Computed values

orthorhombic HgGdCsSe3 [Cmcm] by revPBE => spin moment of Gd 6.89 μB
Ba6BiB3S12 [P21/c] by MS2 => energy of formation -1.6 eV per atom